Computed values

crystal	space group	case	method	remark	result	expt.
Mg2Si2AsP3	C2	(210) slab	r2SCAN	-	E_surf 0.88 J/m2	-
Mn3Co4Al	I4/mmm	(112) slab	r2SCAN	-	E_surf 2.32 J/m2	-
MgHgSn2P4	I-4	-	r2SCAN	-	bulk elastic modulus 64 GPa	-
MnP-type WP	Pnma	(101) slab	RPBE	on (101), nearest to W	activation barrier Ea for dissociating gaseous CO2 on the surface, calculated with the RPBE functional 0.445 eV	-
Sc2Mo	P21/m	(001) surface	r2SCAN	-	WF 2.75 eV	-
Mn11Ge8	Pnma	(100) slab	RPBE	-	H adsorption energy (RPBE) -0.65 eV; S adsorption energy (RPBE) -1.66 eV; difference in energy of adsorption (H minus S) at the GGA-RPBE level 1.01 eV	-
CaAl5	P6/mmm	(10-12) surface	r2SCAN+rVV10	-	WF 3.92 eV	-
alpha-CsSO2F	Pnma	-	r2SCAN+rVV10, averaged at 300 K	-	mean hole effective mass mh* 7.61 m_0	-
Pd5BiSe	P4/mmm	-	r2SCAN	-	shear modulus G 23 GPa; elastic modulus 67 GPa	-
chalcopyrite MgSnAs2	-	-	r2SCAN	-	shear modulus G 25 GPa; elastic modulus 65 GPa	-
ZnHfO3	R-3c	-	r2SCAN	no self-trapped carrier was found	electron self-trapping energy 0.00 eV; self-trapping energy EST of an electron polaron on a metal or metalloid atom 0.00 eV	-
Hf3SnO8	P2	-	r2SCAN	-	hole polaron level depth (ε_pol − E_VBM) 1.98 eV; hole self-trapping energy 0.744 eV	-
Ca2GeO4	Pbam	(101) slab	r2SCAN	-	E_surf 0.76 J/m2	-
NiCuSb2	P-3m1	-	r2SCAN	-	shear modulus G 43 GPa; elastic modulus 114 GPa	-
Ca2Al3Ge	R-3m	(11-23) surface	r2SCAN	-	WF 3.37 eV	-
honeycomb Li2IrO3	-	-	r2SCAN	-	shear modulus G 67 GPa; elastic modulus 173 GPa	-
2H-WS2	-	-	rev-vdW-DF2	-	magnetic moment per atom 0.00 μB per atom	-
LiNiSb2	P-3m1	-	r2SCAN	-	bulk elastic modulus 49 GPa	-
Na2InAlS4	I-4	-	r2SCAN+rVV10	-	formation energy from the elements -1.23 eV per atom	-
CaAg2O4	I4_1/a	-	r2SCAN	-	formation energy from the elements -1.11 eV per atom	-
FeGa2(PO4)3	C2	(101) slab	r2SCAN+U	-	E_surf 1.19 J/m2	-
Ba3GeO5	I4/mcm	neutral missing germanium atom (VGe)	r2SCAN	-	vacancy-induced Δμ_tot 0.00 μB	-
LiRu3Al4	Pmmm	-	LDA	-	mean atomic volume 13.0 Å^3/atom	-
Mn13Fe3	Amm2	-	r2SCAN	-	formation energy from the elements 0.04 eV per atom	-
Y2Fe2Ga2C	C2/m	-	PBEsol	-	area-weighted mean surface energy from the Wulff construction 1.66 J/m2; dominant facet family's share of the equilibrium crystal shape (ECS) area 24 %; equilibrium crystal shape (ECS) flatness 1.418; equilibrium crystal shape (ECS) elongation 1.03; sphericity of the equilibrium crystal shape 0.91; formation energy at a particle size of 5 nm -0.294 eV per atom	-
AlGeSe	R-3m	-	vdW-DF-cx	-	mean atomic volume 24.2 Å^3/atom	-
ZrV3C	Pnma	-	r2SCAN	-	formation energy from the elements -0.32 eV per atom	-
Ba4OF6	P4_2/nmc	(111) slab	r2SCAN	-	E_surf 0.49 J/m2	-
VRh2Be	Fm-3m	(111) slab	r2SCAN	-	WF 4.93 eV	-
Fe3CoAl4	P4/mmm	double counting: fixed, kelvin: 600	r2SCAN+DMFT at 600 K with a fixed double counting, paramagnetic	-	DMFT gap in the paramagnetic phase 0.0 eV; largest PM-state long-lived site magnetic moment along one axis calculated with DMFT 1.10 μB	-
Al4CO4	Cmc2_1	gap: HSE06	the Bethe-Salpeter equation (on r2SCAN's bands)	-	BSE binding energy of the lowest singlet exciton 0.603 eV; first bright exciton energy above S1 0.000 meV; energy difference ΔE between the first non-dark singlet state and the lowest singlet state 0.000 meV; total oscillator strength of the lowest bright exciton 0.43 per nm³; oscillator strength of the first bright exciton along its strongest polarization direction 1.3 per nm³	-
Ag3P11	Cm	-	r2SCAN	-	ρ 3.84 g/cm^3; energy above the convex hull of competing phases -6 meV atom⁻¹; E_coh per atom 3.33 eV per atom	density = 3.88 g/cm³ (monoclinic, X-ray density, X-ray diffraction)